DFT results

ReNb<sub>4</sub>Ta<sub>4</sub> [#139]; the bands' velocities (r²SCAN, with PBEsol's spin-orbit correction); plasma frequency (r2SCAN, with any SOC correction): 5.51 eV
ZrSBr [#59]; rev-vdW-DF2; heat of formation: -1.62 eV per atom
Y2C electride [R-3m]; r²SCAN+D4; total magnetic moment per atom: 0.10 μ_B/atom
AlFeO<sub>3</sub> [#148], temperature: 300; DFT-HSE06 (remark: without scattering by spins); maximum directional lattice thermal conductivity κ<sub>lat</sub> at T = 300 K (BTE with HSE06 force constants): 15.75 W/(m K); isotopically pure mean κ<sub>L</sub> at 300 K (HSE06, BTE): 15.71 W/(m K); aa component of the lattice thermal conductivity tensor at 300 K (phonon Boltzmann equation, DFT-HSE06): 15.62 W/(m K); lattice contribution to the thermal conductivity along b at 300 K (Boltzmann transport, HSE06 hybrid functional): 15.62 W/(m K); BTE-predicted c-direction phonon thermal conductivity κ<sub>ph</sub> at 300 K in HSE06: 15.75 W/(m K)
ordered ZnSe<sub>0.8</sub>S<sub>0.2</sub> [#160]; DFT-r2SCAN; κ<sub>L</sub> along a at 300 K (BTE, r2SCAN): 15.73 W/(m K); phonon thermal conductivity along b at 300 K from r²SCAN Boltzmann transport calculations: 15.73 W/(m K); lattice thermal conductivity κ<sub>L</sub> in the c direction at 300 K from the phonon BTE with the r2SCAN functional: 13.33 W/(m K); phonon mean free path at 50% cumulative lattice thermal conductivity at 300 K (BTE, r2SCAN): 213.2 nm; mean κ<sub>lat</sub> at 300 K with no phonon–isotope scattering (r2SCAN phonon BTE): 15.56 W/(m K); four-phonon contribution to the total scattering rate of heat-carrying phonons at 300 K (BTE, r2SCAN): 13.7 %
HgPbSe [#67], wavelength: 633, thickness: 10; DFT-r2SCAN; redness minus yellowness (a* − b*): 6.4
PrCuIn [P-62m]; r²SCAN+rVV10; bulk modulus: 76 GPa
BeCd<sub>2</sub>O<sub>3</sub> [#36]; DFT-HSE06; mean atomic volume: 12.1 A^3/atom
Li4Ba3Bi4 [Immm]; r²SCAN+rVV10; heat of formation: -0.95 eV per atom
ordered W<sub>0.5</sub>Mo<sub>0.5</sub> [#227]; r²SCAN, with independent particles; imaginary refractive index k of the film at 193 nm: 3.34; refractive index n of the film at 193 nm: 1.19; layer thickness d (OD = 3, λ = 193 nm): 32 nm
IrFe<sub>4</sub> [#166]; r²SCAN+rVV10; redness minus yellowness (a* − b*): -8.0
ZnCo2S4 [Fd-3m]; ensemble Monte Carlo (on r²SCAN's valleys corrected by HSE06); relative decrease in electron velocity between the peak-velocity field and twice that field: 6 %; maximum electron drift velocity: 0.52 10⁷ cm/s; electric field to reach 90% of the maximum electron drift velocity: 64 kV/cm; μ<sub>e</sub> along the field (Monte Carlo): 170 cm² V⁻¹ s⁻¹; average energy per electron in an electric field of 100 kV/cm: 0.123 eV; electron v<sub>avg</sub> from x = 0 to 50 nm under an applied field of 100 kV/cm: 0.548 10⁷ cm/s
LaRhGa2 [Cmcm]; DFT-r2SCAN; ρ: 7.88 g cm⁻³; energy relative to the most stable decomposition products: 56 meV/atom; atomisation energy per atom: 4.58 eV per atom; density of states at the Fermi level: 0.51 per eV per atom
rubidium tetratitanate (Rb<sub>2</sub>Ti<sub>4</sub>O<sub>9</sub>) [#12]; r²SCANh; mean atomic volume: 13.9 A^3/atom
Sr3Al2Ge4 [C2/m]; DFT-r2SCAN; ρ: 4.56 g cm⁻³; energy relative to the most stable decomposition products: -1 meV/atom; atomisation energy per atom: 3.71 eV per atom; density of states at the Fermi level: 0.02 per eV per atom
Al<sub>2</sub>MgSiN<sub>4</sub> [#121]; r²SCAN with the gap of HSE06, with independent particles; maximum principal index of refraction at λ = 1550 nm: 2.03
rock-salt lead polonide, temperature: 300, grain: 20; Boltzmann equation in PBEsol; average phonon linewidth-to-frequency ratio at 300 K from the Boltzmann transport equation with PBEsol: 5.24 %
AuSrBaN [#63], gap: HSE06, wavelength: 193, period: 100, width: 30, height: 150; an index that was given by hand (remark: with an index that was given by hand); polarization extinction ratio (PER) of the wire grid at 193 nm: 20.5 dB; wire grid polarizer transmission (193 nm): 29 %; refractive index n of the film at 193 nm: 1.70; imaginary refractive index k of the film at 193 nm: 1.18
PbSc [#141]; the bands' velocities (r²SCAN, with PBEsol's spin-orbit correction); plasma frequency (r2SCAN, with any SOC correction): 2.55 eV
Al<sub>2</sub>Cu<sub>2</sub>Te<sub>3</sub>S [#5], (1 1 -1) slab; r²SCAN+rVV10; specific surface energy: 0.54 J m-2
Be<sub>3</sub>ZnTe<sub>4</sub> [#215]; Boltzmann equation in r²SCAN; max-to-min anisotropy ratio of the phonon thermal conductivity at 300 K from r²SCAN BTE calculations: 1.00; smallest principal value of the lattice thermal conductivity tensor at 300 K from the Boltzmann transport equation with r²SCAN: 24.37 W/(m K); mode-averaged phonon linewidth normalized by frequency at 300 K with the r2SCAN meta-GGA: 0.5 %; directionally averaged lattice thermal conductivity κ<sub>L</sub> at 300 K from the r2SCAN phonon BTE: 24.37 W/(m K)
epsilon-Ag2V4O11 [C2/m]; DFT-r2SCAN; shear modulus μ: 34 GPa; E-modulus: 91 GPa
AlAgGeTe<sub>4</sub> [#82]; DFT-HSE06; calculated electronic band gap: 1.12 eV
AgLi<sub>3</sub> [#225]; r²SCAN+rVV10; ρ: 3.24 g cm⁻³; atomisation energy per atom: 2.09 eV per atom; density of states at the Fermi level: 0.344 per eV per atom